At the DFT (PBEsol) level, (Sr, Nb) co-doped monoclinic ZrO₂ (P21/c) with 6.25% Sr and 12.5% Nb on the cation sites (fully relaxed, single Zr₂₆Nb₄Sr₂O₆₄ SQS) (remark: not checked against measurements) shows a relative energy with respect to the ferroelectric Pca2_1 phase of -59.8 meV per formula unit. According to r2SCAN+rVV10, HfO₂ in the centrosymmetric orthorhombic Pbcn structure with scandium substituting for 3.12% of the cations and hydrogen for 1.56% of the anions (fully relaxed, single Hf₃₁ScO₆₃H SQS) (remark: not checked against measurements) has a relative energy with respect to the ferroelectric Pca2_1 phase of 73.2 meV per formula unit. According to DFT (PBEsol), co-substituted antipolar Pbca-ZrO₂ with Al at a cation fraction of 6.25% and Cl at an anion fraction of 3.12% (fully relaxed, single Zr₃₀Al₂O₆₂Cl₂ SQS) (remark: not checked against measurements) has a relative energy with respect to the ferroelectric Pca2_1 phase of 9.4 meV per formula unit. At the DFT (PBEsol) level, (La, Mo) co-doped monoclinic ZrO₂ (P21/c) with 12.5% La and 6.25% Mo on the cation sites (fully relaxed, single Zr₂₆La₄Mo₂O₆₄ SQS) (remark: not checked against measurements; the monoclinic phase is strongly distorted) shows a relative energy with respect to the ferroelectric Pca2_1 phase of -27.2 meV per formula unit. At the DFT (r2SCAN) level, antipolar Pbca-HfO₂ with 3.12% of the host cations replaced by calcium and 6.25% by tantalum (fully relaxed, single Hf₂₉Ta₂CaO₆₄ SQS) (remark: not checked against measurements) shows a relative energy with respect to the ferroelectric Pca2_1 phase of -15.8 meV per formula unit. At the DFT (PBEsol) level, co-substituted antipolar Pbca-ZrO₂ with Al at a cation fraction of 3.12% and H at an anion fraction of 1.56% (fully relaxed, single Zr₃₁AlO₆₃H SQS) (remark: not checked against measurements) shows a relative energy with respect to the ferroelectric Pca2_1 phase of -4.0 meV per formula unit. According to r2SCAN+rVV10, the nonpolar orthorhombic Pbcn polymorph of HfO₂ at cation fractions of 6.25% Y and 3.12% Mo (fully relaxed, single Hf₂₉Y₂MoO₆₄ SQS) (remark: not checked against measurements) has a relative energy with respect to the ferroelectric Pca2_1 phase of 64.7 meV per formula unit. According to DFT (LDA), antipolar Pbca-Hf₀.₅Zr₀.₅O₂ with 6.25% of the host cations replaced by aluminum and 6.25% by phosphorus (fully relaxed, single Hf₁₄Zr₁₄Al₂P₂O₆₄ SQS) (remark: not checked against measurements) has a relative energy with respect to the ferroelectric Pca2_1 phase of 25.9 meV per formula unit. According to DFT (r2SCAN), monoclinic ZrO₂:(N,H) (P21/c, N on 3.12% and H on 3.12% of anion sites) (Zr₃₂O₆₀N₂H₂ supercell, cell shape and volume relaxed to zero stress) (remark: not checked against measurements) has a relative energy with respect to the ferroelectric Pca2_1 phase of -61.6 meV per formula unit. According to HSE06 on r2SCAN+rVV10 geometries, non-polar orthorhombic (Pbcn) HfO2 with S on 1.56% of the anion sites (stress-free, Hf32O63S cell) (remark: not checked against measurements) has a relative energy with respect to the ferroelectric Pca2_1 phase of -21.1 meV per formula unit. At the DFT (PBEsol) level, (Sc, V) co-doped monoclinic HfO₂ (P21/c) with 3.12% Sc and 3.12% V on the cation sites (fully relaxed, single Hf₃₀ScVO₆₄ SQS) (remark: not checked against measurements) shows a relative energy with respect to the ferroelectric Pca2_1 phase of -58.9 meV per formula unit. At the r2SCAN+rVV10 level, antipolar Pbca-HfO₂ with 3.12% of the host cations replaced by strontium and 3.12% by tungsten (fully relaxed, single Hf₃₀SrWO₆₄ SQS) (remark: not checked against measurements) shows a relative energy with respect to the ferroelectric Pca2_1 phase of -21.4 meV per formula unit.